Y3ZnGa2 in P4/mmm, (110) surface, 7.4 Å film
functional: GGA-PBEsol
remark: doubtful: the cell's symmetry or starting geometry may have kept it from a lower structure
work function: 3.66 eV

α-MoB2 in P6/mmm
functional: r2SCAN+D3(BJ)
density of states within about 0.4 eV of the Fermi level: 0.463 states/eV per atom